Simulation summary

r2SCAN gives O_i in a-In-Ga-Zn-O (In:Ga:Zn = 2:1:1) (site hosting a peroxide anion at net defect charge 0, cation–O distances 2.09 Å (Ga) and 2.29 Å (In) for one atom, 2.18 and 2.19 Å (both In) for the other, electron chemical potential at the CBM, ½O2 reference state) (remark: a learned potential made the glass; not checked against measurements, and a related check on crystals missed; a single hole may be bound too weakly; one site in one model) a formation energy (charge -1) of 0.08 eV. DD-PBE0 predicts that N on O's site in amorphous InGaZnO4 of low density (5.24 g/cm³) (at an O site originally bonded to Zn at 1.86 Å, Zn at 1.89 Å, In at 2.05 Å, Fermi level at the conduction band minimum, against ½N2 and ½O2) (remark: a learned potential made the glass; not checked against measurements, and a related check on crystals missed; one site in one model) has a formation energy (charge +1) of 6.32 eV and a formation energy (charge -1) of 3.30 eV. HISS predicts that interstitial O in amorphous In-Ga-Zn oxide (In:Ga:Zn = 2:3:1) (at a site where it rests at charge 0 as a peroxide ion, with O bonded to Ga at 2.06 Å, Ga at 2.24 Å, In at 2.28 Å, and O bonded to In at 2.19 Å, In at 2.45 Å, Fermi level at the conduction band minimum, against ½O2) (remark: a learned potential made the glass; not checked against measurements, and a related check on crystals missed; one site in one model) has a formation energy (charge 0) of 0.24 eV and a formation energy (charge -2) of -1.95 eV. r2SCAN predicts that near-interfacial O_i defect in an a-HfO2/a-SiO2 stack (2.2 Å into the amorphous SiO2 from interface 2, bonded to 1 O + 1 Si at charge 0, bonded to 1 Hf + 1 Si at charge -2, Fermi level at the VBM of amorphous HfO2, against O2 molecules) (remark: one site in one model; includes a wider rearrangement of the stack; the defect moves or rebonds away from this site; not converged with the cell's size; not checked against measurements) has a formation energy (charge -1) of 1.67 eV. rev-vdW-DF2 gives SiClI2 adsorbed on C49 TiSi2(021) with Si termination (a < c < b setting) (remark: this method missed its lab check; the surface itself rearranges; an adsorbate has partly split) a formation energy (against HCl(g), SiH4(g), HI(g) and H2(g)) of -3.51 eV. HISS gives near-interfacial H_i defect in an a-HfO2/a-In3GaZn2O8 stack (5.6 Å into the amorphous HfO2 from interface 2, bonded to 1 Hf + 1 O at charge +1, bonded to 2 Hf at charge -1, Fermi level at the VBM of amorphous In3GaZn2O8, against H2 molecules) (remark: one site in one model; not checked against measurements) a formation energy (charge +1) of -3.56 eV and a formation energy (charge -1) of 4.34 eV. HISS predicts that nitrogen incorporated in place of oxygen in an amorphous In-Zn-O network (In-to-Zn ratio of 2 to 1) (O site originally coordinated by three In (2.09, 2.22, 2.25 Å) and one Zn (2.47 Å), E_F at the CBM, referenced to ½N2 and ½O2) (remark: a learned potential made the glass; not checked against measurements, and a related check on crystals missed; a single hole may be bound too weakly; one site in one model) has a formation energy (charge 0) of 4.74 eV. rev-vdW-DF2 gives Ru(10-15) with adsorbed SiHOC(CH3)(CHC(CH3)(O)) (remark: this method missed its lab check; a bond is so stretched that an adsorbate may be little more than its pieces; some starts fell apart, so it may be short-lived) a formation energy (against CH4(g), H2O(g), SiH4(g) and H2(g)) of 0.86 eV. rev-vdW-DF2 gives CNH2 adsorbed on Si-terminated PtSi(011) (axes b < a < c) (remark: this method missed its lab check; the surface itself rearranges) a formation energy (against CH4(g), NH3(g) and H2(g)) of 2.02 eV. r2SCAN+rVV10//rev-vdW-DF2 predicts that CHCHCHC on I-precovered Rh(111) (3.0 I/nm²) (slab cell with a surface area of 1.01 nm²) (remark: the same calculation in rev-vdW-DF2 missed its lab check on clean surfaces; the slab's lower magnetic state isn't used) has a formation energy (against CH4(g) and H2(g)) of 4.20 eV and a change in adsorption energy from the clean surface (positive if weaker) of 0.19 eV. optB88-vdW//rev-vdW-DF2 gives BO adsorbed on Mo(111) (remark: the same calculation in rev-vdW-DF2 missed its lab check) a formation energy (against BH3(g), H2O(g) and H2(g)) of -2.79 eV. HSE06 predicts that the H interstitial at the a-SiO2/a-InGaZnO4 interface, structural model 2 (z = 0.2 Å into a-InGaZnO4 (z = 0 at interface 1), nearest bonded atoms 1 O at q = +1, 1 In and 1 Zn at q = -1, ε_F = ε_VBM of a-InGaZnO4, μ set by molecular H2) (remark: one site in one model; not checked against measurements) has a formation energy (charge -1) of 3.29 eV. RPBE//rev-vdW-DF2 predicts that the cyclic surface species cyclo[CH2CH2CH2CHCHCH] on the mixed nitrogen/titanium-terminated TiN(100) face (remark: the same calculation in rev-vdW-DF2 missed its lab check) has a formation energy (against CH4(g) and H2(g)) of 6.92 eV. HISS gives self-trapped holes (a peroxide at charge +2) in amorphous In-Ga-Zn oxide (In:Ga:Zn = 2:1:2) (on atoms within a few Å of an O site at the top of the valence band, originally bonded to Zn at 1.98 Å, In at 2.13 Å, In at 2.14 Å, Fermi level at the conduction band minimum, against the perfect film) (remark: a learned potential made the glass; not checked against measurements, and a related check on crystals missed; a single hole may be bound too weakly; one site in one model; includes a lasting rearrangement of the glass) a formation energy (charge +1) of 1.91 eV. optB88-vdW//rev-vdW-DF2 predicts that (CH3)3CN* on tetragonal MoSi2(110) (Mo/Si termination) (remark: the same calculation in rev-vdW-DF2 missed its lab check) has a formation energy (against CH4(g), NH3(g) and H2(g)) of 1.13 eV. HISS gives a Ge vacancy near the interface of SiO2 on relaxed Si0.75Ge0.25(001) (7.9 Å into the Si0.75Ge0.25 from interface 1, at a site bonded to 1 Ge + 3 Si, Fermi level at the VBM of Si0.75Ge0.25, against Ge) (remark: one site in one model; not converged with the cell's size; not checked against measurements) a formation energy (charge -2) of 6.27 eV. r2SCAN+rVV10//rev-vdW-DF2 predicts that Ru(Me-amd) adsorbed on Ru/Si-terminated CsCl-type RuSi(110) (Me-amd: N,N'-dimethylacetamidinate) (remark: the same calculation in rev-vdW-DF2 missed its lab check) has a formation energy (against Ru(s), CH4(g), NH3(g) and H2(g)) of 5.16 eV. r2SCAN+rVV10//rev-vdW-DF2 predicts that BF adsorbed on W(110) (remark: the same calculation in rev-vdW-DF2 missed its lab check) has a formation energy (against BH3(g), HF(g) and H2(g)) of -3.00 eV. RPBE//rev-vdW-DF2 predicts that BF(ads) on Ir(111) (remark: the same calculation in rev-vdW-DF2 missed its lab check) has a formation energy (against BH3(g), HF(g) and H2(g)) of -2.91 eV. HISS predicts that H interstitial close to the Si(001)/Si3N4 interface (1.3 Å into the amorphous Si3N4 from interface 2, bonded to 1 N at charge +1, bonded to 1 Si at charge -1, Fermi level at the VBM of Si, against H2 molecules) (remark: one site in one model; a lower state of another sort isn't counted; the defect moves or rebonds away from this site; not checked against measurements) has a formation energy (charge 0) of 1.62 eV. rev-vdW-DF2 predicts that Co(CH3C(O)CHC(CH2)O)(acac) adsorbed on Si-terminated CoSi2(111) (acac: acetylacetonate) (remark: this method missed its lab check) has a formation energy (against Co(s), CH4(g), H2O(g) and H2(g)) of 9.33 eV. optB88-vdW//rev-vdW-DF2 gives surface-bound CH3CHC on aluminum-terminated RuAl(100) (remark: the same calculation in rev-vdW-DF2 missed its lab check) a formation energy (against CH4(g) and H2(g)) of 3.47 eV. HSE06 gives Cl_i in a-In-Ga-Zn-O (In:Ga:Zn = 1:2:1) (site where the -1 charge state is a chloride anion, Cl coordinated to one Ga at 2.32 Å and two Zn at 2.70 and 2.79 Å, E_F at the conduction band edge, with respect to 1/2 Cl2) (remark: a learned potential made the glass; not checked against measurements; one site in one model) a formation energy (charge -1) of -0.60 eV. HSE06 gives V_O near the orthorhombic Hf0.5Zr0.5O2(100)/amorphous SiO2 interface (5.7 Å into the amorphous SiO2 from interface 1, at a site bonded to 2 Si, Fermi level at the VBM of orthorhombic Hf0.5Zr0.5O2, against O2 molecules) (remark: one site in one model; includes a wider rearrangement of the stack; not converged with the cell's size; not checked against measurements) a formation energy (charge +2) of -0.97 eV and a formation energy (charge +1) of 2.41 eV.